With B1WC, we obtain for Ba₃As₂Sb (P6̄2m) a theoretical E_gap of 0.94 eV.
Calculations on TaNi₆Cd (P4/mmm) with r2SCAN yield a V/N of 12.3 Å^3/atom.
Calculations on CaAgBi (P4/nmm) with HSE06 (remark: doubtful: it includes the strain energy of another functional's geometry) yield a heat of formation of -0.64 eV per atom.
Calculations on RbLiPtF₆ (P312) with SevenNet-0 (machine-learned potential) yield a V/N of 17.1 Å^3/atom.
Calculations on Co₄Al₃Si (R3) with HSE06 yield a near-Fermi-level density of states (DOS, window half-width ≈ 0.2 eV) of 0.402 states/eV per atom, a Hill shear modulus of 113.1 GPa, a Young's modulus E in the Hill approximation of 284.6 GPa, a second-order elastic constant C11 of 350.5 GPa, a second-order elastic constant C12 of 125.5 GPa and a second-order elastic constant C13 of 107.2 GPa.
Calculations on SrCaGeO₄ (Cmcm) with r2SCAN yield a lattice parameter a of 5.358 Å, a unit-cell edge length b of 12.09 Å, a unit-cell parameter c of 5.359 Å, a density of 5.059 g/cm³ and an avg. NN distance rNN of 2.036 Å.
Calculations on Tl₂MoBr₅I (I4mm) with PBEsol+DMFT yield a largest paramagnetic-state d-shell local moment at long times of 1.925 μ_B, a largest instantaneous d-shell magnetic moment of 2.384 μ_B and a ratio of the quasiparticle effective mass to the band mass of 2.998.
Calculations on ordered YTa₀.₅Nb₀.₅Pb (P4̄m2) with HSE06 yield a V/N of 24.3 Å^3/atom.
Calculations on V₂Nb₂C₃ (C2/m) with PET-MAD-S 1.6 (machine-learned potential) yield a softest optical mode frequency at q = 0 (negative if unstable) of 164.8 1/cm.
With LDA, we obtain for α-PbO2 (Pbcn) (-2.4% uniaxial strain along [100]) a theoretical E_gap of 0.00 eV. In experiments on unstrained PbO2 (β, P42/mnm), the optical gap is 1.7 eV.
With HSE06, we obtain for KCuH₃ (P6₃/mmc) (remark: doubtful: the run may have ended in a false, metastable or unconverged electronic or spin state) a heat of formation of 0.02 eV per atom.
With rSCAN, we obtain for V₂Re₇ (P3̄m1) a near-Fermi-level density of states (DOS, window half-width ≈ 0.2 eV) of 0.769 states/eV per atom.